First-principles data

Formula	Case	Method	Bader charge of Cr [e]	Hirshfeld moment of Cr [μB]	Net spin moment [μB]	Shortest Cr-O distance [Å]	Shortest Cr-C distance [Å]
single Cr atom on unsupported graphene with a six-carbon pore, one hexagon in size, whose 6 pore-edge atoms are substituted by O	where it lands	r²SCAN+rVV10	1.22	3.79	4	1.84	1.98